{"compound": "Br4I3Ta3Te", "space_group": "P3m1", "method": "rev-vdW-DF2", "calculated least direct gap [eV]": 0.68}
{"compound": "HgInPTe", "space_group": "R3m", "method": "HSE06", "calculated least direct gap [eV]": 0.13}
{"compound": "langasite-type Ge2La3O14SbZn3", "method": "r²SCAN", "calculated least direct gap [eV]": 3.65}
{"compound": "Bi2InO4F", "space_group": "P4/mmm", "method": "HSE06", "calculated least direct gap [eV]": 2.88}